Computed values

Compound, Space group, System, Functional, Remark, Result
MnO6Pt3, Cmmm, "neutral platinum vacancy defect (Vac_Pt) (6-fold site), simulation box of 30 atoms", r2SCAN+rVV10, not the ground state; doubtful: the result may have an error that comes from the set-up or the analysis, largest local magnetic moment (spin contribution) 3.784 μB
Ge2Sc2Te5, Cm, -, DFT (PBEsol), doubtful, electron band mass 0.65 m0
NbTi(110) surface, P4/mmm, film thickness 9.7 Å, DFT (PBEsol), -, workfunction 4.75 eV
Sc3Te4, Cmmm, "neutral tellurium-on-scandium antisite defect (Te_Sc) (site 2 of 2), simulation box of 28 atoms", HSE06 hybrid DFT, -, electronic DOS in a window of about ±0.4 eV centered on the Fermi energy 0.191 states/eV per atom
Mg3RuPd2In2Ge, Amm2, -, r2SCAN meta-GGA, -, electronic DOS in a window of about ±0.4 eV centered on the Fermi energy 0.361 states/eV per atom; Hill-averaged shear modulus GH 38.79 GPa; VRH Young's modulus 102.9 GPa; ΔE_mix vs. P-62m Mg3RuPd2Ge3 and P-62m Mg3RuPd2In3 -12.82 meV/atom; νH 0.326; longitudinal sound velocity vl (polycrystalline) 4.570 km s⁻¹
monoclinic lanthanum tantalate, -, "sulfur incorporated on the oxygen sublattice (S_O) (site 4 of 4), substitution level 1/16", HLE16, -, theoretical widest DOS gap near the Fermi level EF 1.151 eV; theoretical E_LUMO − E_HOMO 1.151 eV
ClI2Li2Tl, I-42m, -, DFT (PBEsol), -, highest Γ-point phonon frequency of the simulation cell 403.3 cm^-1
Cs2Ni3S4, Fmmm, -, HISS, -, theoretical VBM–CBM gap 2.95 eV
Ag2BaCaF2STe, Imm2, -, DFT (PBEsol), -, atomic volume 20.3 Å³/atom
N2Ti3Zr, Amm2, -, HSE06 hybrid DFT, -, electronic DOS in a window of about ±0.2 eV centered on the Fermi energy 0.364 states/eV per atom
Al2La3Sn2(010) surface, Immm, film thickness 11.4 Å, N12, -, workfunction 3.11 eV
S3TeZn4, P-43m, -, optB88-vdW, -, formation energy -0.83 eV/atom
LuS3Sc, Pnma, -, r2SCAN meta-GGA, doubtful, electron band mass 2.05 m0
InSbSe2, R-3m, "bromine incorporated on the selenium sublattice (Br_Se), substitution level 1/14", HSE06 hybrid DFT, -, theoretical E_LUMO − E_HOMO 0.000 eV
Cd4HgS3Se2, R3m, "(010) surface, 8.4 Å film", vdW-DF2, doubtful: it includes the strain energy of another functional's geometry, surface energy per unit area 0.41 J m-2
PtAl4Ge, P4/mmm, "(101) surface, 3.4 Å film", HSE06 hybrid DFT, doubtful: it includes the strain energy of another functional's geometry, surface energy per unit area 1.01 J m-2